Calculated properties

formula, space group, method, lightness (L*), redness (a*), b* coordinate in CIELAB colour space, chroma (C*ab)
Pd12ScY3, #123, DFT (r2SCAN), 77, -1, -8, 8
dicalcium nitride (Ca2N), #166, r2SCAN+rVV10, 52, -2, -1, 2
NbTiSi, #62, DFT (r2SCAN), 78, 0.00, 3, 3
CuPd2Zr, #59, DFT (r2SCAN), 77, 1, 0.00, 1
AgGe5Te6, #12, r2SCAN+rVV10, 88, 0.00, -3, 3
SnIr4Mg3, #47, DFT (r2SCAN), 78, -2, 3, 4
Al2Co, #227, DFT (r2SCAN), 75, 1, 3, 3
Zn11CuNb, #12, DFT (r2SCAN), 79, -3, -3, 4
Mg6Ga8Al, R-3, DFT (r2SCAN), 92, 0.00, 4, 4
Ag5PTe2S4, Amm2, DFT (r2SCAN), 63, 4, 2, 5
In2MgLa, #225, DFT (r2SCAN), 82, 4, 2, 4
NiSc4Ge8, #25, DFT (r2SCAN), 78, 1, 0.00, 1
Hf6ZrTi2, P6/mmm, DFT (r2SCAN), 80, -1, 2, 2
Ag2ZrMg, #123, DFT (r2SCAN), 72, 7, 1, 7
L10 PdAu, P4/mmm, DFT (r2SCAN), 80, 1, 6, 6
Zn5Ru, #71, DFT (r2SCAN), 71, 2, -5, 5
ZnPdRhLa2, #11, DFT (r2SCAN), 76, 0.00, 0.00, 0.00
chromium metal (Cr), #223, DFT (r2SCAN), 84, 1, 3, 3
Au3Pd4Hf2, #12, DFT (r2SCAN), 76, 0.00, -2, 2
PaRuPt2, P4/mmm, DFT (r2SCAN), 75, -1, -3, 3
YIrGa3, Pm-3m, DFT (r2SCAN), 75, 0.00, -1, 1
Pt2HfGa, Fm-3m, DFT (r2SCAN), 72, 9, 15, 17
NiCaO3, #167, r2SCAN+U, 68, -1, -6, 6
In3Zr5Mg, #193, DFT (r2SCAN), 77, 2, -1, 3
YTaFe2, P4/mmm, DFT (r2SCAN), 75, 2, -2, 3
Sc4Te4Se, C2/m, r2SCAN+rVV10, 64, -4, 4, 5
RuMn2Sr3O9, #164, r2SCAN+U, 56, -3, -2, 4
TiCu3Ga, Cmcm, DFT (r2SCAN), 73, 2, 4, 5
Al2PtPdBa, #129, DFT (r2SCAN), 84, -4, 11, 11
PdAs, #194, DFT (r2SCAN), 85, 0.00, 8, 8
AlInScY, #99, DFT (r2SCAN), 81, 0.00, 1, 1
CuNi4Co, #123, DFT (r2SCAN), 85, 0.00, 2, 2